Relaxed structures from a DFT study of an O vacancy near the interface of HfO2/SiO2 on Si(001) (model 2)

They can include metastable forms and reference structures, such as a clean host or a free molecule. Learned potentials proposed many of the starting structures, and made any amorphous part.

A periodic cell (H4Hf33O129Si122, charge +1, net moment 1 μB), relaxed in r2SCAN:
288
Lattice="10.8885 0 0 0 10.8885 0 -0.2638 -0.329 39.0348" pbc="T T T"
O 2.74 8.041 0.243
O 7.944 7.974 0.181
O 2.649 2.555 0.366
Si 7.346 1.619 0.634
Si 1.647 6.875 0.614
Si 9.016 9.162 0.554
Si 8.967 3.427 0.719
Si 6.837 6.869 0.679
Si 3.836 9.172 0.734
Si 1.563 1.406 0.773
Si 3.721 3.695 0.829
Si 10.769 8.011 1.734
Si 5.456 2.51 1.853
Si 8.023 5.226 1.906
Si 10.757 2.523 1.97
Si 2.669 10.703 2.048
Si 8.083 10.747 2.033
Si 2.603 5.299 2.093
Si 5.361 8.02 2.075
Si 9.454 6.626 3.197
Si 4.087 1.191 3.312
Si 6.687 3.906 3.318
Si 1.209 9.322 3.264
Si 9.504 1.134 3.39
Si 1.189 3.93 3.357
Si 4.018 6.621 3.405
Si 6.69 9.423 3.392
Si 2.655 2.561 4.632
Si 8.105 7.993 4.621
Si 8.086 2.542 4.658
Si 5.359 5.24 4.724
Si 10.747 5.306 4.684
Si 2.596 7.997 4.662
Si 10.832 10.665 4.723
Si 5.342 10.743 4.76
Si 1.318 1.18 6.014
Si 9.415 3.915 6.036
Si 1.256 6.638 6.032
Si 6.741 6.634 6.012
Si 3.953 9.352 6.046
Si 6.734 1.212 6.06
Si 3.98 3.901 6.062
Si 9.439 9.326 6.051
Si 10.82 2.545 7.353
Si 5.372 2.562 7.414
Si 2.617 5.283 7.393
Si 8.069 5.277 7.397
Si 5.347 7.98 7.366
Si 10.803 7.981 7.41
Si 2.629 10.719 7.416
Si 8.077 10.713 7.394
Si 4.012 1.186 8.743
Si 9.452 1.198 8.729
Si 1.266 3.909 8.738
Si 6.708 9.334 8.732
Si 6.723 3.936 8.781
Si 3.985 6.64 8.758
Si 9.436 6.622 8.753
Si 1.263 9.353 8.771
Si 2.656 2.562 10.073
Si 8.135 2.586 10.112
Si 5.342 5.287 10.127
Si 10.78 5.254 10.101
Si 2.636 8.009 10.139
Si 8.073 7.981 10.1
Si 5.359 10.699 10.081
Si 10.755 10.694 10.101
Si 1.262 1.192 11.361
Si 6.761 1.171 11.377
Si 1.227 6.621 11.447
Si 4.006 3.899 11.475
Si 6.723 6.638 11.481
Si 9.397 9.335 11.495
Si 4.017 9.38 11.495
Si 9.471 3.941 11.551
Si 5.438 2.495 12.746
Si 0.022 2.527 12.808
Si 2.599 5.275 12.783
Si 10.741 7.947 12.847
Si 8.036 10.738 12.824
Si 2.583 10.776 12.753
Si 8.037 5.291 12.905
Si 5.424 8.042 12.851
Si 9.493 1.177 14.1
Si 3.965 1.256 14.082
Si 4.007 6.639 14.073
Si 1.259 9.364 14.087
Si 6.718 3.81 14.224
Si 1.366 3.866 14.24
Si 9.331 6.692 14.329
Si 6.668 9.48 14.309
Si 4.965 4.92 15.298
Si 2.814 8.178 15.348
Si 3.404 3.138 15.402
Si 10.506 4.936 15.36
Si 10.649 10.54 15.433
Si 8.368 2.646 15.515
Si 4.883 10.541 15.522
Si 8.286 8.459 15.679
O 9.406 3.849 15.886
O 3.872 9.303 15.913
O 9.531 9.469 16.02
H 0.406 0.289 16.615
O 2.09 7.451 16.619
H 5.263 5.263 16.72
O 0.33 5.388 16.735
O 8.062 1.873 16.928
O 5.107 0.399 16.973
O 3.872 2.744 16.964
O 7.588 8.299 17.184
Si 1.16 6.492 17.496
Si 4.694 1.694 17.869
O 0.049 7.434 18.21
Si 7.639 1.439 18.425
O 2.085 5.594 18.495
O 7.636 10.688 18.521
O 6.117 2.039 18.618
Si 7.566 9.08 18.603
O 3.927 7.33 18.984
O 3.59 1.493 19.075
O 3.963 9.892 19.244
O 8.695 2.002 19.535
O 8.805 8.484 19.515
O 6.257 8.593 19.46
Si 3.062 6.126 19.643
Si 10.341 7.904 19.611
Si 4.673 8.533 19.749
Si 3.595 0.298 20.118
O 4.129 5.093 20.239
O 0.516 8.822 20.35
O 10.007 6.573 20.545
O 10.505 3.771 20.603
Si 9.649 2.384 20.811
O 6.73 5.752 20.756
O 2.024 6.569 20.847
O 2.223 -0.062 20.944
O 10.72 1.151 21.123
O 4.659 0.587 21.29
Si 5.342 5.112 21.31
O 4.174 8.407 21.306
Hf 8.224 6.704 21.565
Hf 2.014 8.492 21.645
O 5.526 3.557 21.695
Hf 0.262 5.25 21.812
O 7.035 10.415 21.78
Si 1.069 0.578 21.98
O 8.71 2.487 22.15
O 9.096 8.699 22.316
Si 5.631 0.071 22.422
O 6.817 7.882 22.609
O 9.128 5.435 22.712
O 4.98 5.854 22.749
Si 7.646 9.287 22.764
O 0.782 10.03 22.754
O 0.609 7.294 22.904
O 1.725 1.629 22.991
O -0.041 3.766 23.145
O 2.023 5.024 23.118
O 5.982 1.349 23.384
O 2.928 8.118 23.458
O 5.2 9.854 23.528
Hf 5.447 3.302 23.596
Hf 4.931 7.725 23.641
Hf 9.019 3.441 23.846
Hf 10.467 8.779 23.884
Hf 1.587 3.239 24.194
O 7.085 4.144 24.273
O 7.795 9.896 24.267
O 3.662 3.208 24.424
Hf 2.068 6.55 24.454
O 8.995 7.611 24.845
O 8.204 1.951 25.208
Hf 6.546 0.496 25.276
O -0.096 2.399 25.298
O 3.872 6.713 25.348
O 6.237 7.659 25.309
O 0.688 5.259 25.381
O 10.526 10.158 25.393
O 0.695 7.796 25.479
O 5.701 2.26 25.815
O 9.142 4.49 25.789
Hf 10.029 6.335 26.064
Hf 7.865 8.703 26.226
Hf 9.7 0.94 26.288
O 2.018 3.466 26.251
O 5.283 4.676 26.335
Hf 7.208 3.745 26.392
O 5.396 10.322 26.398
Hf 3.938 3.137 26.544
O 8.011 -0.2 26.644
Hf 5.436 6.662 26.869
O 2.581 9.545 26.913
Hf 0.152 3.724 27.058
Hf 0.711 9.262 27.06
O 3.341 1.363 27.345
O 9.555 8.035 27.298
O 7.294 5.372 27.544
O 9.602 2.396 27.722
O 6.909 7.87 27.755
O -0.016 0.096 27.86
O 10.512 5.56 27.882
Hf 4.123 10.403 27.944
O 6.984 2.797 28.234
O 4.375 7.848 28.246
O 3.748 3.866 28.544
O 0.99 2.796 28.617
O 0.881 7.956 28.65
O 6.054 10.11 29.092
Hf 2.841 2.165 29.269
Hf 9.889 7.156 29.295
O 4.471 1.008 29.455
Hf 10.441 1.355 29.48
Hf 7.134 4.502 29.468
Hf 2.739 7.903 29.503
O 2.676 9.933 29.526
O 8.514 0.714 29.61
Hf 6.476 1.264 29.61
O 5.743 5.956 29.7
Hf 6.301 8.254 29.687
O 8.72 5.617 29.902
O 8.523 8.506 30.004
O 5.649 3.172 30.368
Hf 4.184 4.74 30.427
O 2.748 6.089 30.418
O 1.493 1.261 30.501
O 10.506 10.507 30.798
O -0.111 6.44 30.95
O 10.41 2.819 31.089
O 2.852 3.301 31.067
O 7.878 3.75 31.295
Hf 1.684 10.261 31.346
Hf 8.515 10.277 31.252
O 1.88 8.28 31.351
O 6.984 1.043 31.534
Hf 9.653 4.753 31.598
O 6.763 9.088 31.633
Hf 1.251 2.691 32.125
O 3.434 10.487 32.165
O 5.164 4.804 32.268
Hf 1.53 6.491 32.297
Hf 6.284 2.836 32.399
O 0.714 4.574 32.523
O 5.27 7.483 32.839
O 1.131 0.7 32.998
O 4.753 1.712 32.976
Si 6.202 8.766 33.141
O 8.872 10.335 33.214
O 8.953 5.354 33.323
O 3.175 6.045 33.333
Si 4.774 6.021 33.331
Si 4.274 0.234 33.372
O 0.553 7.485 33.643
O 5.43 10.05 33.763
O 7.441 8.422 34.14
O 6.67 3.323 34.253
O 1.553 2.616 34.411
Si 1.707 0.926 34.512
O 3.219 0.419 34.635
Si 8.572 9.53 34.598
O 5.601 5.735 34.661
Si 9.223 5.139 34.905
O 10.173 3.809 35.03
Si 0.031 7.618 35.154
O 9.948 8.913 35.214
Si 6.423 4.498 35.321
Si 0.778 3.569 35.578
O 10.003 6.363 35.58
O 0.796 0.379 35.701
O 1.612 4.906 35.769
O 7.888 4.979 35.788
O 7.912 10.389 35.813
O 1.339 7.532 36.137
O 5.498 4.157 36.592
Si 1.942 6.152 36.779
O 0.731 2.655 36.901
O 3.564 6.145 36.912
Si 0.229 1.112 37.051
O 9.518 1.071 37.088
Si 8.344 -0.034 37.302
Si 4.678 5.151 37.584
O 7.113 0.667 38.107
O 1.155 5.851 38.172
O 8.987 9.627 38.165
O 0.833 0.43 38.367
H 9.084 3.482 38.368
O 5.757 6.04 38.388
O 3.873 4.125 38.501
H 4.194 9.44 38.558

A periodic cell (H4Hf33O129Si122, charge +1, net moment 1 μB), relaxed in r2SCAN:
288
Lattice="10.8885 0 0 0 10.8885 0 -0.2638 -0.329 39.0348" pbc="T T T"
O 7.931 8.004 0.189
O 2.717 8.086 0.263
O 2.641 2.591 0.363
Si 1.618 6.924 0.628
Si 9 9.191 0.575
Si 7.332 1.65 0.661
Si 8.954 3.454 0.737
Si 6.818 6.901 0.681
Si 3.822 9.208 0.748
Si 1.552 1.449 0.784
Si 3.715 3.734 0.811
Si 10.749 8.046 1.76
Si 5.438 2.546 1.86
Si 8.006 5.257 1.912
Si 10.747 2.554 1.987
Si 2.591 5.331 2.082
Si 5.347 8.048 2.084
Si 2.655 10.74 2.058
Si 8.069 10.773 2.053
Si 9.439 6.649 3.211
Si 4.077 1.22 3.321
Si 6.676 3.931 3.327
Si 1.201 9.352 3.279
Si 9.498 1.156 3.403
Si 1.187 3.959 3.362
Si 4.005 6.642 3.408
Si 6.679 9.443 3.407
Si 2.645 2.585 4.643
Si 8.092 8.011 4.636
Si 8.075 2.562 4.666
Si 5.346 5.261 4.732
Si 10.739 5.326 4.691
Si 2.586 8.016 4.668
Si 10.822 10.686 4.739
Si 5.33 10.764 4.769
Si 1.311 1.198 6.025
Si 9.409 3.93 6.043
Si 6.73 6.649 6.023
Si 1.249 6.654 6.04
Si 6.726 1.228 6.068
Si 3.972 3.918 6.072
Si 9.43 9.341 6.063
Si 3.945 9.367 6.054
Si 5.364 2.574 7.422
Si 10.81 2.558 7.363
Si 2.607 5.296 7.403
Si 8.06 5.288 7.404
Si 5.337 7.993 7.375
Si 10.795 7.992 7.419
Si 2.62 10.73 7.424
Si 8.067 10.725 7.404
Si 9.446 1.204 8.738
Si 1.26 3.917 8.748
Si 6.702 9.341 8.742
Si 4.007 1.192 8.751
Si 6.718 3.942 8.789
Si 3.979 6.648 8.768
Si 9.43 6.628 8.761
Si 1.257 9.359 8.778
Si 2.65 2.564 10.079
Si 8.127 2.589 10.121
Si 5.336 5.29 10.134
Si 10.772 5.257 10.111
Si 2.629 8.012 10.149
Si 8.067 7.983 10.107
Si 5.351 10.702 10.092
Si 10.748 10.694 10.108
Si 1.26 1.186 11.365
Si 6.755 1.171 11.386
Si 4.001 3.897 11.48
Si 1.223 6.62 11.457
Si 6.721 6.635 11.487
Si 9.393 9.332 11.503
Si 4.012 9.379 11.507
Si 9.466 3.939 11.559
Si 0.018 2.518 12.809
Si 5.43 2.493 12.754
Si 2.593 5.267 12.79
Si 8.03 10.732 12.829
Si 2.577 10.771 12.765
Si 8.032 5.285 12.915
Si 10.737 7.942 12.856
Si 5.42 8.033 12.856
Si 3.964 1.247 14.092
Si 9.492 1.166 14.101
Si 4.008 6.624 14.078
Si 1.255 9.354 14.101
Si 1.365 3.846 14.242
Si 6.713 3.802 14.235
Si 9.333 6.678 14.338
Si 6.67 9.466 14.313
Si 4.959 4.906 15.314
Si 3.402 3.119 15.426
Si 10.505 4.91 15.362
Si 2.816 8.162 15.353
Si 10.643 10.53 15.443
Si 8.363 2.629 15.517
Si 4.886 10.524 15.522
Si 8.288 8.44 15.682
O 9.399 3.832 15.898
O 3.872 9.289 15.913
O 9.524 9.459 16.027
H 0.395 0.283 16.625
O 2.109 7.423 16.626
O 0.358 5.347 16.725
H 5.258 5.257 16.733
O 8.052 1.833 16.917
O 5.112 0.38 16.971
O 3.863 2.717 16.99
O 7.59 8.261 17.184
Si 1.18 6.452 17.491
Si 4.696 1.662 17.881
O 0.058 7.384 18.199
Si 7.638 1.395 18.416
O 2.103 5.551 18.489
O 7.618 10.645 18.521
O 6.122 2.008 18.624
Si 7.585 9.035 18.607
O 3.953 7.268 19.008
O 3.604 1.426 19.092
O 4.039 9.829 19.256
O 8.717 1.952 19.507
O 6.301 8.508 19.485
O 8.849 8.469 19.494
Si 3.084 6.057 19.645
Si 10.36 7.846 19.607
Si 4.715 8.46 19.775
Si 3.623 0.221 20.125
O 4.148 5.008 20.218
O 0.558 8.727 20.354
O 10.013 6.507 20.529
O 10.543 3.695 20.591
O 6.754 5.67 20.719
Si 9.685 2.306 20.78
O 2.244 -0.173 20.922
O 2.053 6.477 20.864
O -0.138 1.06 21.063
O 4.651 0.516 21.327
Si 5.378 5.011 21.27
O 4.204 8.331 21.331
O 5.562 3.451 21.64
Hf 8.24 6.612 21.562
Hf 2.038 8.402 21.668
Hf 0.282 5.181 21.803
O 7.032 10.332 21.778
Si 1.079 0.472 21.938
O 8.758 2.381 22.126
O 9.102 8.606 22.293
Si 5.646 0.008 22.444
O 6.823 7.789 22.605
O 9.145 5.34 22.69
O 5.031 5.706 22.741
Si 7.653 9.195 22.746
O 0.784 9.939 22.733
O 1.741 1.525 22.943
O 0.623 7.212 22.915
O -0.011 3.703 23.134
O 2.045 4.944 23.145
O 6.003 1.299 23.386
Hf 5.459 3.264 23.549
O 2.948 8.039 23.492
O 5.246 9.805 23.585
Hf 4.95 7.602 23.653
Hf 9.059 3.318 23.832
Hf 10.465 8.694 23.881
Hf 1.615 3.117 24.151
O 7.832 9.792 24.249
O 7.118 4.034 24.252
O 3.695 3.065 24.404
Hf 2.084 6.453 24.489
O 8.998 7.51 24.823
O 8.197 1.852 25.194
O -0.117 2.301 25.227
Hf 6.504 0.368 25.268
O 3.922 6.527 25.278
O 6.204 7.563 25.321
O 10.605 10.105 25.362
O 0.725 5.197 25.469
O 0.696 7.733 25.496
O 9.187 4.391 25.737
O 5.726 2.112 25.88
Hf 10.01 6.246 26.083
O 2.009 3.271 26.186
Hf 7.813 8.586 26.177
Hf 9.695 0.843 26.257
O 5.322 4.5 26.334
Hf 7.262 3.628 26.351
O 5.357 10.213 26.436
Hf 3.929 2.965 26.536
O 8.013 10.571 26.591
Hf 5.437 6.417 26.905
Hf 0.172 3.647 27.021
Hf 0.739 9.203 27.05
O 9.489 7.966 27.261
O 2.682 9.14 27.291
O 3.34 1.216 27.401
O 7.403 5.329 27.437
O 9.619 2.334 27.661
O 6.812 7.837 27.772
O -0.031 0.02 27.85
O 10.419 5.463 27.915
Hf 4.257 10.331 28.105
O 7.039 2.823 28.233
O 3.669 3.706 28.479
O 1.025 2.706 28.571
O 0.723 7.962 28.633
O 6.38 10.304 29
O 4.544 8.509 29.217
Hf 2.846 2.01 29.31
O 5.538 5.871 29.253
Hf 9.793 7.177 29.262
Hf 7.071 4.569 29.385
Hf 2.585 8.058 29.41
O 4.557 0.943 29.547
Hf 10.476 1.375 29.46
Hf 6.548 1.389 29.631
O 2.475 10.159 29.568
O 8.556 0.86 29.673
Hf 6.517 8.491 29.654
O 8.459 5.861 30.015
O 8.62 8.687 29.974
Hf 4.057 4.781 30.226
O 5.595 3.245 30.298
O 2.745 6.237 30.385
O 1.441 1.341 30.597
O -0.15 6.402 30.855
O 10.484 10.608 30.86
O 10.399 2.916 31.044
O 2.799 3.36 31.017
O 7.837 3.768 31.188
O 1.73 8.344 31.248
Hf 8.53 10.452 31.324
Hf 1.618 10.323 31.414
O 7.001 1.159 31.582
Hf 9.578 4.8 31.555
O 6.796 9.231 31.626
Hf 1.22 2.788 32.13
O 5.129 4.977 32.063
Hf 1.482 6.543 32.228
O 3.4 10.453 32.22
Hf 6.204 2.947 32.329
O 0.651 4.66 32.538
O 5.243 7.627 32.697
O 4.686 1.777 32.869
O 1.121 0.803 33.041
Si 6.192 8.873 33.116
Si 4.743 6.148 33.174
O 8.894 5.359 33.29
O 3.147 6.166 33.253
O 8.85 10.46 33.282
Si 4.25 0.307 33.355
O 0.533 7.574 33.589
O 5.445 10.162 33.753
O 7.421 8.489 34.109
O 6.57 3.441 34.178
O 1.538 2.712 34.447
Si 1.716 1.031 34.541
O 5.577 5.866 34.507
O 3.237 0.542 34.643
Si 8.541 9.593 34.622
Si 9.178 5.19 34.874
O 10.126 3.866 35.051
Si 0.009 7.68 35.104
Si 6.351 4.635 35.23
O 9.927 8.973 35.203
O 9.968 6.426 35.507
Si 0.734 3.64 35.604
O 0.82 0.451 35.728
O 7.821 5.07 35.731
O 1.568 4.978 35.79
O 7.86 10.394 35.859
O 1.298 7.597 36.11
O 5.41 4.305 36.488
Si 1.892 6.232 36.787
O 0.677 2.723 36.927
O 3.51 6.236 36.949
O 9.498 1.093 37.074
Si 0.208 1.168 37.064
Si 8.327 -0.006 37.33
Si 4.635 5.226 37.571
O 7.101 0.699 38.136
O 1.096 5.935 38.175
O 8.983 9.664 38.193
O 0.803 0.482 38.382
H 9.069 3.497 38.382
O 5.736 6.079 38.387
O 3.878 4.147 38.474
H 4.183 9.47 38.571

A periodic cell (H4Hf33O129Si122, charge +2), relaxed in r2SCAN:
288
Lattice="10.8885 0 0 0 10.8885 0 -0.2638 -0.329 39.0348" pbc="T T T"
O 7.955 7.985 0.172
O 2.743 8.057 0.238
O 2.657 2.569 0.354
Si 7.355 1.628 0.647
Si 1.644 6.899 0.625
Si 9.027 9.169 0.567
Si 8.976 3.433 0.73
Si 6.848 6.881 0.681
Si 3.843 9.183 0.739
Si 1.573 1.426 0.79
Si 3.731 3.708 0.817
Si 10.773 8.023 1.752
Si 5.461 2.52 1.853
Si 8.03 5.235 1.908
Si 10.766 2.534 1.984
Si 8.09 10.752 2.04
Si 2.611 5.309 2.083
Si 5.368 8.027 2.076
Si 2.676 10.713 2.053
Si 9.461 6.629 3.207
Si 4.097 1.198 3.315
Si 6.695 3.911 3.32
Si 1.22 9.331 3.274
Si 9.513 1.136 3.397
Si 1.204 3.94 3.361
Si 4.026 6.624 3.404
Si 6.698 9.425 3.397
Si 2.664 2.565 4.637
Si 8.111 7.993 4.628
Si 8.093 2.543 4.66
Si 5.365 5.241 4.726
Si 10.757 5.308 4.69
Si 2.605 7.998 4.664
Si 10.839 10.667 4.732
Si 5.35 10.745 4.763
Si 1.327 1.181 6.019
Si 9.424 3.912 6.038
Si 1.266 6.639 6.037
Si 6.748 6.631 6.016
Si 3.962 9.35 6.049
Si 6.743 1.211 6.063
Si 3.99 3.901 6.066
Si 9.447 9.324 6.057
Si 10.827 2.54 7.357
Si 5.38 2.558 7.417
Si 2.624 5.279 7.397
Si 8.076 5.271 7.399
Si 5.354 7.975 7.369
Si 10.812 7.978 7.415
Si 2.636 10.714 7.419
Si 8.084 10.708 7.398
Si 4.021 1.179 8.744
Si 9.461 1.19 8.733
Si 1.275 3.902 8.741
Si 6.716 9.326 8.734
Si 6.732 3.928 8.786
Si 3.993 6.633 8.762
Si 9.445 6.613 8.754
Si 1.272 9.347 8.777
Si 2.664 2.552 10.073
Si 8.143 2.574 10.117
Si 10.787 5.243 10.103
Si 5.346 5.275 10.13
Si 2.644 7.999 10.144
Si 8.081 7.968 10.098
Si 5.366 10.688 10.083
Si 10.762 10.685 10.107
Si 1.272 1.182 11.365
Si 6.769 1.155 11.38
Si 4.011 3.884 11.48
Si 1.236 6.606 11.45
Si 6.731 6.624 11.478
Si 9.404 9.317 11.496
Si 4.026 9.37 11.499
Si 9.481 3.927 11.553
Si 5.442 2.476 12.747
Si 0.034 2.517 12.814
Si 2.603 5.258 12.791
Si 10.749 7.928 12.848
Si 5.435 8.027 12.848
Si 8.042 10.715 12.825
Si 2.59 10.762 12.758
Si 8.039 5.27 12.901
Si 3.974 1.236 14.09
Si 9.507 1.15 14.09
Si 4.022 6.621 14.068
Si 1.265 9.346 14.089
Si 6.725 3.787 14.225
Si 1.374 3.851 14.261
Si 9.335 6.665 14.322
Si 6.678 9.456 14.316
Si 4.978 4.906 15.3
Si 2.826 8.157 15.338
Si 3.423 3.121 15.41
Si 10.492 4.904 15.367
Si 10.656 10.518 15.436
Si 8.372 2.604 15.501
Si 4.891 10.514 15.524
Si 8.303 8.429 15.677
O 9.404 3.806 15.9
O 3.876 9.28 15.928
O 9.536 9.449 16.03
H 0.407 0.27 16.621
O 2.097 7.408 16.602
H 5.274 5.252 16.723
O 0.265 5.389 16.761
O 8.068 1.794 16.904
O 5.13 0.366 16.983
O 3.914 2.726 16.972
O 7.625 8.247 17.204
Si 1.142 6.481 17.476
Si 4.728 1.668 17.868
O 0.063 7.467 18.2
Si 7.667 1.378 18.406
O 2.039 5.574 18.5
O 6.154 1.982 18.635
Si 7.567 9.017 18.616
O 7.682 10.623 18.569
O 3.884 7.308 18.977
O 3.625 1.49 19.088
O 3.993 9.888 19.226
O 8.748 1.965 19.49
O 6.246 8.53 19.465
Si 3.035 6.091 19.631
Si 10.364 7.855 19.62
O 8.765 8.346 19.588
Si 4.651 8.507 19.724
Si 3.598 0.281 20.108
O 4.107 5.063 20.227
O 0.51 8.776 20.397
O 10.06 6.504 20.531
O 10.567 3.701 20.655
O 6.691 5.736 20.74
Si 9.666 2.33 20.783
O 2.21 -0.082 20.908
O 2.017 6.507 20.873
O 10.688 1.076 21.152
O 4.621 0.552 21.331
Si 5.305 5.1 21.308
O 4.135 8.392 21.278
Hf 8.197 6.739 21.428
O 5.499 3.54 21.682
Hf 2.037 8.428 21.66
Hf 0.276 5.219 21.828
O 6.992 10.334 21.786
Si 1.079 0.534 21.965
O 8.669 2.476 22.082
O 9.096 8.701 22.328
Si 5.584 -0.036 22.433
O 9.063 5.432 22.615
O 6.832 7.815 22.64
O 4.939 5.851 22.738
Si 7.633 9.237 22.782
O 0.838 9.99 22.773
O 0.605 7.234 22.934
O 1.713 1.616 22.963
O -0.088 3.779 23.25
O 2.025 4.98 23.187
O 5.976 1.236 23.407
O 2.948 8.012 23.484
O 5.135 9.737 23.511
Hf 5.413 3.172 23.555
Hf 8.887 3.568 23.683
Hf 4.95 7.654 23.71
Hf 10.491 8.747 23.857
Hf 1.592 3.186 24.208
O 6.962 4.163 24.253
O 7.729 9.865 24.282
O 3.673 3.111 24.438
Hf 2.081 6.5 24.53
O 8.988 7.607 24.831
O 8.256 1.987 25.166
Hf 6.603 0.522 25.312
O 6.247 7.592 25.406
O 10.51 10.157 25.369
O 0.113 2.319 25.45
O 0.649 5.28 25.459
O 3.86 6.705 25.508
O 0.693 7.794 25.481
O 9.134 4.462 25.683
O 5.737 2.267 25.817
Hf 9.962 6.303 26.063
Hf 7.873 8.711 26.189
Hf 9.739 0.978 26.287
O 2.106 3.61 26.254
Hf 7.237 3.768 26.345
O 5.414 10.321 26.402
O 5.3 4.675 26.482
O 8.04 -0.189 26.645
Hf 3.962 3.109 26.572
Hf 5.467 6.635 27.017
Hf 0.635 9.245 27.026
Hf 0.217 3.727 27.07
O 9.558 8.071 27.263
O 2.573 9.295 27.256
O 3.323 1.322 27.356
O 7.413 5.424 27.479
O 9.644 2.422 27.732
O 6.994 7.887 27.803
O 0.002 0.089 27.861
O 10.384 5.537 27.911
Hf 4.218 10.386 27.998
O 7.046 2.846 28.196
O 4.533 8.101 28.523
O 1.058 2.775 28.607
O 3.725 3.83 28.554
O 0.747 7.977 28.634
O 6.167 10.177 29.116
Hf 2.885 2.122 29.301
Hf 9.808 7.158 29.252
Hf 2.587 8.085 29.342
O 4.58 1.041 29.41
Hf 7.115 4.548 29.417
O 5.652 5.965 29.433
Hf 10.492 1.384 29.481
O 8.566 0.775 29.599
Hf 6.568 1.355 29.592
Hf 6.478 8.351 29.676
O 2.781 10.059 29.66
O 8.514 5.824 30.039
O 8.55 8.632 29.952
O 5.654 3.227 30.312
O 2.819 6.257 30.256
Hf 4.132 4.796 30.356
O 1.528 1.294 30.561
O -0.108 6.394 30.834
O 10.524 10.581 30.839
O 10.44 2.857 31.077
O 2.845 3.372 31.064
O 7.909 3.708 31.172
O 1.768 8.332 31.214
Hf 8.541 10.393 31.29
Hf 1.69 10.311 31.433
O 7.04 1.102 31.529
Hf 9.628 4.776 31.564
O 6.797 9.171 31.618
O 5.266 4.918 32.124
Hf 1.261 2.758 32.152
Hf 1.517 6.535 32.193
Hf 6.283 2.894 32.346
O 3.44 10.381 32.291
O 0.695 4.641 32.507
O 5.282 7.579 32.72
O 4.758 1.718 32.848
O 1.188 0.765 33.04
O 3.214 6.066 33.126
Si 6.24 8.83 33.133
Si 4.813 6.094 33.207
O 8.866 10.412 33.24
O 8.921 5.338 33.277
Si 4.311 0.27 33.391
O 0.611 7.53 33.579
O 5.506 10.121 33.778
O 7.481 8.438 34.099
O 6.612 3.401 34.193
O 1.566 2.69 34.425
Si 1.768 1.01 34.555
O 5.594 5.823 34.562
Si 8.59 9.562 34.608
O 3.299 0.553 34.664
Si 9.213 5.17 34.868
O 10.167 3.85 35.019
Si 0.066 7.655 35.097
O 9.998 8.959 35.151
Si 6.389 4.584 35.266
O 10.002 6.416 35.479
Si 0.767 3.624 35.599
O 0.866 0.427 35.725
O 7.864 5.04 35.728
O 1.602 4.961 35.768
O 7.91 10.362 35.836
O 1.349 7.568 36.098
O 5.456 4.243 36.517
Si 1.937 6.201 36.791
O 0.71 2.699 36.908
O 3.556 6.193 36.922
O 9.53 1.066 37.039
Si 0.237 1.143 37.065
Si 8.36 -0.032 37.32
Si 4.669 5.189 37.585
O 7.133 0.679 38.111
O 1.129 5.903 38.163
O 9.015 9.637 38.175
O 0.825 0.46 38.38
H 9.09 3.475 38.372
O 5.77 6.05 38.38
O 3.884 4.127 38.474
H 4.202 9.449 38.56
